First-principles data

Compound & Space group & Case & Theory & Result \\
\hline
GeSiO₄ & P6₃, no. 173 & under 12 GPa pressure & DFT-PBEsol & electron band mass 0.73 m_0 \\
SiSn & P6₃/mmc, no. 194 & - & SevenNet-l3i5 (machine-learned potential) & modulus of rigidity (Hill average) 12.42 GPa; Hill Young's modulus EH 34.42 GPa; elastic modulus C11 51.15 GPa; elastic modulus C12 42.36 GPa; elastic modulus C13 50.56 GPa; elastic modulus C33 95.92 GPa \\